Calculated properties

H_i near the a-Al2O3/a-In3GaZn2O8 interface, 3.2 Å into the amorphous Al2O3 from interface 1, bonded to 1 O at charge +1, bonded to 2 Al + 1 Zn at charge -1
functional: HSE06 hybrid DFT
remark: one site in one model; shallow levels aren't counted
most stable charge state over the full E_F range of the a-In3GaZn2O8 bandgap: 1 e

O vacancy with added H near the amorphous HfO2/amorphous In3GaZn2O8 interface, 2.0 Å into the amorphous HfO2 from interface 1
functional: HISS
remark: one site in one model; shallow levels aren't counted; the passivant doesn't stay bonded at the defect; its depth differs with its charge
most stable charge state over the full E_F range of the a-In3GaZn2O8 bandgap: 3 e